Computed values

| formula | method | remark | result |
|---|---|---|---|
| tetragonal CuAlS<sub>2</sub> (101)/cubic LaAlO<sub>3</sub> (110), coincidence cell 2 | r2SCAN+rVV10 | - | interfacial work of separation 1.53 J/m²; minimum distance across the interface d<sub>min</sub> 1.77 Å; interface dipole 1.51 eV |
| tetragonal MnAl (001)/cubic ZnSe (100) | r2SCAN+rVV10 | this method failed a lab check: work of separation | interfacial work of separation 1.75 J/m² |